aqueous cleavage of the Si-O bond of Si(SiH3)3-OH (a cluster model of silicon) by acid hydrolysis with H3O⁺, explicit solvation by 3 further H2O, 1 mol dm⁻³ etchant, by an associative mechanism by ωB97M-V/C-PCM//B3LYP-D4 (remark: this method missed its lab check; no saddle was found, so a constrained structure stands in for it; probably too high, as the hydronium must stay beside the bond) => Gibbs energy at 25 °C of the second transition state, where the silicon–oxygen bond breaks, referenced to infinitely separated reactants 68.3 kJ/mol
attack of aqueous F⁻, accompanied by NH$_{4}$⁺, that breaks the Si–Si bond of the Si cluster model Si(SiH$_{3}$)$_{2}$F-SiH$_{3}$, 3 more waters included explicitly, 1 mol dm⁻³ etchant with its components already associated, proceeds associatively by PBE0-D3(BJ)/SMD//B3LYP-D4 (remark: this method missed its lab check; no saddle was found, so a constrained structure stands in for it) => ΔG(TS2, Si–Si cleavage) vs. separated reactants at 25 °C 82.3 kJ/mol
the aqueous cleavage of the Si-Br bond of SiH(SiH3)2-Br (a cluster model of silicon after a halogen's etch) by F⁻, 3 further explicit waters, etchant at 1 mol/L, associative path by ωB97M-V/C-PCM//B3LYP-D4 (remark: this method missed its lab check; no saddle was found, so a constrained structure stands in for it) => Gibbs energy at 25 °C of the second transition state, where the silicon–bromine bond breaks, referenced to infinitely separated reactants -55.9 kJ/mol
Si-Si bond cleavage in SiH(NH$_{2}$)$_{2}$-SiH$_{3}$ by HF in aqueous solution (Si-rich SiN_x cluster model), explicit solvation by 3 further H2O, 1 mol dm⁻³ etchant, by an associative mechanism by r2SCAN-D4/SMD//B3LYP-D4 (remark: this method missed its lab check; in ωB97M-V/SMD it lies below a neighboring minimum, so is no barrier from that side) => Gibbs free energy change from the isolated reactants to the second transition state (involving 2 H transfers) at 25 °C -6.6 kJ/mol
F⁻-mediated splitting of Ge(OH)$_{3}$-OGe(OH)$_{3}$ (GeO$_{2}$ model cluster) at its Ge–O bond under aqueous conditions, no additional explicit waters, 1 M etchant, associative pathway by LC-ωPBE-D3(BJ)/SMD//B3LYP-D4 (remark: this method missed its lab check; the vibrations don't confirm a saddle; with so few waters the separated reactants lie too high, so the etchant seems too reactive) => Gibbs energy at 25 °C of the second transition state, where the germanium–oxygen bond breaks, referenced to infinitely separated reactants -7.5 kJ/mol
Ge-O hydrolysis step in acidic wet etching of GeO$_{2}$ (modeled by the Ge(OH)$_{3}$-OGe(OH)$_{3}$ cluster) with aqueous H$_{3}$O⁺, explicit solvation by 2 further H2O, 1 mol dm⁻³ etchant, by an associative mechanism by ωB97M-V/C-PCM//B3LYP-D4 (remark: this method missed its lab check; in ωB97M-V/SMD it lies below a neighboring minimum, so is no barrier from that side; probably too high, as the hydronium must stay beside the bond) => Gibbs free energy change from the isolated reactants to the second transition state (hydrogen transfer) at 25 °C 43.9 kJ/mol, ΔG‡ for Ge-O cleavage with H transfer via TS3 measured from the separated reactants at 25 °C 41.5 kJ/mol
hydrolytic cleavage of the Si-O bond in aqueous Si(CH$_{3}$)$_{2}$(OH)-OH (a cluster representing a low-k OSG dielectric), +3 explicit H2O, pure H2O, associative by PBE0-D3(BJ)/SMD//B3LYP-D4 (remark: this method missed its lab check; in ωB97M-V/SMD it lies below a neighboring minimum, so is no barrier from that side) => Gibbs free energy change from the isolated reactants to the second transition state (hydrogen transfer) at 25 °C 118.7 kJ/mol, Gibbs free energy of TS3 (H transfer) relative to the separated reactants at 25 °C 121.6 kJ/mol
the aqueous cleavage of the Hf-O bond of Hf(OH)3-OY(OH)2(H2O) (a cluster model of doped or mixed HfO2) by HCl, 3 further explicit waters, etchant at 1 mol/L, its parts already together, a path on which the metal first binds the new group by LC-ωPBE-D3(BJ)/SMD//B3LYP-D4 (remark: this method missed its lab check; includes the metal's uptake of water; the metal may hold too few waters; forms with a further bridge, which can be much lower, were left out) => Gibbs energy at 25 °C of the second transition state, where the hafnium–oxygen bond breaks, referenced to infinitely separated reactants -97.5 kJ/mol, ΔG(separated reactants → product complex) at 25 °C -129.9 kJ/mol
Hf–O bond-breaking reaction with two HF in aqueous etching of HfO$_{2}$, modeled by the Hf(OH)$_{3}$-OHf(OH)$_{3}$ cluster, 3 more waters included explicitly, 1 mol dm⁻³ etchant with its components already associated, metal first takes up the new ligand by ωB97M-V/SMD//B3LYP-D4 (remark: this method missed its lab check; includes the metal's uptake of water; the metal may hold too few waters; forms with a further bridge, which can be much lower, were left out) => relative free energy of TS2 at 25 °C (Hf-F bond formation, separated reactants taken as zero) -136.5 kJ/mol
oxidation of the Cd–Te bond in the CdTe cluster model Cd(OH)(H$_{2}$O)$_{2}$-TeH by Br$_{2}$ in aqueous solution, microsolvated by 3 additional H2O, c(etchant) = 1 mol/L, oxidation in multiple steps by PBE0-D3(BJ)/SMD//B3LYP-D4 (remark: this method missed its lab check; no saddle was found, so a constrained structure stands in for it; in ωB97M-V/SMD it lies below a neighboring minimum, so is no barrier from that side; a structure keeps a stray imaginary mode; includes the metal's uptake of water; the metal may hold too few waters) => ΔG(TS2, Br–Br cleavage) vs. separated reactants at 25 °C -96.2 kJ/mol
F⁻-mediated splitting of YCl$_{2}$(H$_{2}$O)-OY(OH)$_{2}$(H$_{2}$O) (Y$_{2}$O$_{3}$ model cluster) at its Y–O bond under aqueous conditions, extra explicit waters: 3, etchant: 1 M, path: new group binds to the metal first by PBE0-D3(BJ)/SMD//B3LYP-D4 (remark: this method missed its lab check; includes the metal's uptake of water; the metal may hold too few waters; forms with a further bridge, which can be much lower, were left out) => Gibbs free energy of TS2 (Y–O bond cleavage with H transfer) relative to the separated reactants at 25 °C -44.5 kJ/mol, ΔG(separated reactants → product complex) at 25 °C -62.6 kJ/mol
germanium-silicon bond oxidation by an aqueous etchant of H$_{2}$O$_{2}$ plus NH$_{3}$ in the Ge(OH)$_{3}$-SiH$_{3}$ cluster used to model SiGe, +3 explicit H2O, [preassociated etchant] = 1 M, stepwise oxidation by ωB97M-V/SMD//B3LYP-D4 (remark: this method missed its lab check; no saddle was found, so a constrained structure stands in for it) => Gibbs energy at 25 °C of the second transition state, where the germanium–silicon bond breaks, referenced to infinitely separated reactants 26.7 kJ/mol
the aqueous cleavage of the Sn-O bond of Sn(CH3)2(OH)-OSn(OH)2CH3 (a cluster model of a tin-oxo resist) by HCl, 3 further explicit waters, etchant at 1 mol/L, its parts already together, a path on which the metal first binds the new group by LC-ωPBE-D3(BJ)/SMD//B3LYP-D4 (remark: this method missed its lab check; no saddle was found, so a constrained structure stands in for it; includes the metal's uptake of water; the metal may hold too few waters; forms with a further bridge, which can be much lower, were left out) => Gibbs energy at 25 °C of the second transition state, where the tin–oxygen bond breaks, referenced to infinitely separated reactants -31.9 kJ/mol
aq. HO$_{2}$⁻ oxidation of GeH$_{2}$F-SiH$_{3}$ (Ge-Si bond, cluster model for SiGe), microsolvated by 3 additional H2O, c(etchant) = 1 mol/L, oxidation in multiple steps by DLPNO-CCSD(T)/CBS//B3LYP-D4 plus ωB97M-V/SMD solvation (remark: this method missed its lab check; the vibrations don't confirm a saddle) => Gibbs energy of the second transition state relative to the separated reactants (Si-O forms and Ge-O breaks, 25 °C) 25.0 kJ/mol
H$_{3}$PO$_{4}$-facilitated splitting of the Si–N linkage of Si(NH$_{2}$)(OH)$_{2}$-NH$_{2}$ (a molecular model of silicon nitride) by water in aqueous media, explicit solvation by 3 further H2O, 1 mol dm⁻³ etchant, by an associative mechanism by ωB97M-V/SMD//B3LYP-D4 (remark: this method missed its lab check) => Gibbs free energy change from the isolated reactants to the second transition state (involving 2 H transfers) at 25 °C -12.5 kJ/mol
H$_{3}$PO$_{4}$-induced splitting of Si(OSiH$_{3}$)$_{3}$-OH (SiO$_{2}$ model cluster) at its Si–O bond with H$_{3}$O⁺ as co-reactant under aqueous conditions, 3 more waters included explicitly, 1 mol dm⁻³ etchant with its components already associated, proceeds associatively by ωB97M-V/C-PCM//B3LYP-D4 (remark: this method missed its lab check; in ωB97M-V/SMD it lies below a neighboring minimum, so is no barrier from that side) => Gibbs energy at 25 °C of the second transition state, where the silicon–oxygen bond breaks, referenced to infinitely separated reactants 69.3 kJ/mol
aqueous-phase scission of the niobium–oxygen bond in NbO(OH)2-ONbO(OH)2 (a molecular model for Nb2O5) by the F⁻ ion, 1 M etchant, 3 more waters treated explicitly, bond from the metal to the incoming group forms first by ωB97M-V/C-PCM//B3LYP-D4 (remark: this method missed its lab check; no saddle was found, so a constrained structure stands in for it; includes the metal's uptake of water; the metal may hold too few waters; forms with a further bridge, which can be much lower, were left out) => Gibbs energy at 25 °C of the second transition state, where the niobium–oxygen bond breaks, referenced to infinitely separated reactants -49.0 kJ/mol
oxidation of the Si-Si bond in the silicon cluster model SiF$_{3}$-SiH$_{3}$ by aqueous H$_{2}$O$_{2}$/NH$_{3}$, +3 explicit H2O, [preassociated etchant] = 1 M, stepwise oxidation by ωB97M-V/C-PCM//B3LYP-D4 (remark: this method missed its lab check; in ωB97M-V/SMD it lies below a neighboring minimum, so is no barrier from that side) => Gibbs free energy change from the isolated reactants to the second transition state (hydrogen transfer) at 25 °C 36.3 kJ/mol
the aqueous cleavage of the Si-O bond of Si(OH)2F-OSi(OH)3 (a cluster model of SiO2) by HF2⁻, 4 further explicit waters, etchant at 1 mol/L, associative path by ωB97M-V/SMD//B3LYP-D4 (remark: this method missed its lab check; the vibrations don't confirm a saddle) => Gibbs free energy of TS2 (Si–O bond cleavage with H transfer) relative to the separated reactants at 25 °C 29.9 kJ/mol
the aqueous cleavage of the B-O bond of B(OH)F-OSi(OH)3 (a cluster model of borosilicate glass) by water (helped by NH3), 3 further explicit waters, etchant at 1 mol/L, associative path by PBE0-D3(BJ)/SMD//B3LYP-D4 (remark: this method missed its lab check; in ωB97M-V/SMD it lies below a neighboring minimum, so is no barrier from that side) => Gibbs free energy change from the isolated reactants to the second transition state (hydrogen transfer) at 25 °C -9.2 kJ/mol
scission by HF(aq) with HCl(aq) of the Si–N bond in the Si(NHSiH$_{3}$)(NH$_{2}$)$_{2}$-NH$_{2}$ cluster model of SiN_x, 3 more waters included explicitly, 1 mol dm⁻³ etchant with its components already associated, proceeds associatively by ωB97M-V/SMD//B3LYP-D4 (remark: this method missed its lab check; in ωB97M-V/SMD it lies below a neighboring minimum, so is no barrier from that side) => Gibbs free energy change from the isolated reactants to the second transition state (involving 2 H transfers) at 25 °C -55.5 kJ/mol
the aqueous oxidation of the Si-H bond of SiH(OH)2-H by peracetic acid, 3 further explicit waters, etchant at 1 mol/L, multistep oxidation by LC-ωPBE-D3(BJ)/SMD//B3LYP-D4 (remark: this method missed its lab check; in ωB97M-V/SMD it lies below a neighboring minimum, so is no barrier from that side) => Gibbs free energy change from the isolated reactants to the second transition state (involving 2 H transfers) at 25 °C 60.7 kJ/mol
HF$_{2}$⁻-induced splitting of Ge(OH)$_{3}$-OGe(OH)$_{3}$ (GeO$_{2}$ model cluster) at its Ge–O bond under aqueous conditions, microsolvated with 1 extra H2O, 1 mol·L⁻¹ etchant, associative (via adduct) by LC-ωPBE-D3(BJ)/SMD//B3LYP-D4 (remark: this method missed its lab check; in ωB97M-V/SMD it lies below a neighboring minimum, so is no barrier from that side; with so few waters the separated reactants lie too high, so the etchant seems too reactive) => Gibbs free energy change from the isolated reactants to the second transition state (hydrogen transfer) at 25 °C 13.0 kJ/mol
the aqueous oxidation of the Ga-P bond of Ga(OH)2(H2O)-PH2 (a cluster model of GaP) by Br2, 3 further explicit waters, etchant at 1 mol/L, multistep oxidation by PBE0-D3(BJ)/SMD//B3LYP-D4 (remark: this method missed its lab check; no saddle was found, so a constrained structure stands in for it; includes the metal's uptake of water; the metal may hold too few waters) => Gibbs energy at 25 °C of the second transition state, where the gallium–phosphorus bond breaks, referenced to infinitely separated reactants -151.2 kJ/mol